Calculated properties

## clean (0001) surface of ruthenium, reaction AlH3(NMe3) → AlH2(NMe3)* + H* (AlH3(NMe3) = trihydrido(trimethylamine)aluminium) at a full inhibitor layer of butanethiol (bound by BuSH → C4H9S* + ½ H2; 5.7 per nm²), less one molecule per cell,, 1.57 nm² slab cell, gas phase at 10 Pa
transition-state theory on rev-vdW-DF2//r²SCAN+rVV10 results
remark: not checked against measurements; from a constrained structure, not a true saddle; other bonds change too; the top may be a constrained point on the way into the layer; with estimated vibrations
log10(k/s⁻¹) from the adsorbed state at 250 °C: 7.2

## clean (111) surface of copper, (1-ethyl-1,4-cyclohexadiene)(ethylbenzene)ruthenium adsorbed on a full inhibitor layer of acetylacetone (enol) (bound by Hacac → C5H7O2* + ½ H2; 2.7 per nm²), 1.48 nm² slab cell, gas phase at 10 Pa
transition-state theory on rev-vdW-DF2//r²SCAN+rVV10 results
remark: not checked against measurements; with estimated vibrations
log10 of the fractional coverage of physisorbed or chemisorbed intact molecules in equilibrium with the gas at 250 °C, not counting reactions: -9.8

## amorphous Ta2O5 with 4.7 OH per nm², carrying the product of O-H* + RuCpEt(CO)2 → O-Ru(C5H5)(CO)2* + C2H6, reaction Ru(C5H5)(CO)2* + H2 → RuH(CO)2* + CpH, 1.27 nm² cell
ωB97M-V//r²SCAN+rVV10 results
remark: not checked against measurements; one patch of a glass that a learned potential made; other bonds change too; the gaseous product is hardly bound there; the slab has a lower form
E(adsorbed products) − E(separated reactants): 1.17 eV

## clean (110) surface of tungsten, reaction Ru(tmm)(CO)3 → C7H5O3Ru* + H* (by C-H scission; Ru(tmm)(CO)3 = tricarbonyl(trimethylenemethane)ruthenium) at a full inhibitor layer of pyridine (bound by pyridine → C5H4N* + ½ H2; 4.7 per nm²), less one molecule per cell,, simulation cell cross-section 1.48 nm²
rev-vdW-DF2//r²SCAN+rVV10 results
remark: not checked against measurements; the inhibitors move aside, over an unknown barrier; the top may be a constrained point on the way into the layer
saddle-point energy relative to the isolated reactants: 0.16 eV
activation barrier from the adsorbed state: 0.84 eV
shift of the transition-state energy by the inhibitor, inhibited less uninhibited surface, each at its best site: 5.16 eV

## clean (110) surface of molybdenum, reaction C2F3O* + H2 → C2HF3O + H* at a full inhibitor layer of CF3COOH (bound by CF3COOH → C2OF3* + O* + ½ H2; 3.9 per nm²), 1.54 nm² slab cell, gas phase at 10 Pa
transition-state theory on r²SCAN+rVV10 results
remark: this method missed its lab check on layers' densities and losses; a lower path may exist
log10 of the back-reaction rate constant in s⁻¹ at 250 °C: 6.5
log10 of the reaction probability at 250 °C: -10.9

## SiOCH model surface of methylated a-SiO2 (2.8 Si-CH3/nm², 1.4 OH/nm²), bis(cyclopentadienyl)nickel adsorbed, 1.45 nm² slab cell, gas phase at 10 Pa
transition-state theory on optB88-vdW//r²SCAN+rVV10 results
remark: not checked against measurements; one patch of a glass that a learned potential made; the slab may have a lower form
log10 of the fractional coverage of physisorbed or chemisorbed intact molecules in equilibrium with the gas at 250 °C, not counting reactions: -5.7

## pristine TiN(100), reaction RuCpEt(CO)2 → Ru(C5H5)Et(CO)* + CO* (RuCpEt(CO)2 = dicarbonyl(cyclopentadienyl)(ethyl)ruthenium) at a full inhibitor layer of bis(dimethylamino)dimethylsilane (bound by SiMe2(NMe2)2 → SiC4H12N* + C2H6N*; 1.1 per nm²), less one molecule per cell,, simulation cell cross-section 1.78 nm²
optB88-vdW//r²SCAN+rVV10 results
remark: not checked against measurements; other bonds change too
E(adsorbed products) − E(separated reactants): -1.06 eV

## native cobalt oxide, modelled as wurtzite CoO(0001) with 5.7 bridging OH/nm², reaction Ru(acac)2(CO)2 → Ru(acac)(CO)2* + acac* (Ru(acac)2(CO)2 = bis(acetylacetonato)dicarbonylruthenium), simulation cell cross-section 1.40 nm²
HSE06-D3(BJ)//r²SCAN+rVV10 results
remark: r2SCAN+rVV10 missed its lab check on barriers; a lower path may exist; a lower, reacted state exists
activation barrier from the adsorbed state: 1.13 eV

## a-HfO2 with a surface OH coverage of 6.7 per nm², reaction C8H17S* + H* → OctSH at a full inhibitor layer of 1-octanethiol (bound by OctSH + OH* → C8H17S* + H2O; 4.2 per nm²), simulation cell cross-section 1.19 nm²
r²SCAN+rVV10 results
remark: one patch of a glass that a learned potential made
q_Bader of the reacting Hf atom at the transition state: 2.56 e
q_Bader of the reacting O atom at the transition state: -1.28 e
q_Bader of the reacting H atom at the transition state: 0.42 e
q_Bader of the reacting S atom at the transition state: -0.49 e

## amorphous Si3N4 slab terminated by F (4.3 per nm²) and NH (4.3 per nm²), reaction Ru(PhEt)(Et-chd) → Ru(PhEt)* + Et-chd (Ru(PhEt)(Et-chd) = (1-ethyl-1,4-cyclohexadiene)(ethylbenzene)ruthenium), 1.16 nm² slab cell, gas phase at 10 Pa
transition-state theory on HSE06-D3(BJ)//r²SCAN+rVV10 results
remark: r2SCAN+rVV10 missed its lab check on sticking probabilities; a higher saddle may lie on the way; a lower path may exist; an approximate top, which may be no true saddle; crowded by its periodic images; its edge-sharing tetrahedra may be unusually reactive; one patch of a glass that a learned potential made; the slab has a lower form
log10(r_net / s⁻¹) per site at 150 °C, competing reactions neglected: -12.9
log10(r_net / s⁻¹) per site at 250 °C, competing reactions neglected: -10.5
log10(r_net / s⁻¹) per site at 350 °C, competing reactions neglected: -8.9
log10(r_net / s⁻¹) per site at 450 °C, competing reactions neglected: -7.8

## H-capped silicon (100)-(2×1) surface, one H on each atom of the dimers, reaction Si-H* + Mo(NtBu)2(NMe2)2 → Si-Mo(NtBu)2(NMe2)* + HNMe2 (Mo(NtBu)2(NMe2)2 = bis(tert-butylimido)bis(dimethylamido)molybdenum), 2.36 nm² slab cell, gas phase at 10 Pa
transition-state theory on r²SCAN+rVV10 results
remark: this method missed its lab check on sticking probabilities; a higher saddle may lie on the way
log10(r_net / s⁻¹) per site at 150 °C, competing reactions neglected: -1.6
log10(r_net / s⁻¹) per site at 250 °C, competing reactions neglected: -1.8
log10(r_net / s⁻¹) per site at 350 °C, competing reactions neglected: -1.9
log10(r_net / s⁻¹) per site at 450 °C, competing reactions neglected: -1.9

## a-Al2O3 with a surface OH coverage of 7.2 per nm², reaction O-H* + MoO2Cl2 → O-MoO2Cl* + HCl at a full inhibitor layer of butylsilane (bound by SiH3(nBu) + H* → SiC4H11* + H2; 2.7 per nm²), less one molecule per cell,, simulation cell cross-section 1.11 nm²
optB88-vdW//r²SCAN+rVV10 results
remark: not checked against measurements; one patch of a glass that a learned potential made; the slab has a lower form
E(adsorbed products) − E(separated reactants): -0.55 eV